Crystal  Space group  System  Theory  Density of states within about 0.4 eV of the Fermi level [states/eV per atom]
Nb3V2CN4  P3m1  Ta substituting for Nb (site 1 of 3), 1 in 12  HSE06  0.279
Ti6AlAs2  P31m  neutral Al-on-As antisite, 27-atom cell  optB88-vdW  0.836